diffusion of the Ti self-interstitial along the coincidence interface of C54 TiSi2(001) with Si-terminated 3C-SiC(111), matched at 3:7 surface cells, rotated by 10.7°, SiC strained by 1.6% and 1%, with a the shortest axis and c the longest / RPBE (remark: the same calculation in r2SCAN missed its lab check; an idealized interface; may depend on the cell's width; the defect's lowest form includes an antisite, and might come apart; not relaxed in its magnetic state) / defect formation energy at the boundary minus that of the same defect in bulk TiSi2: -2.12 eV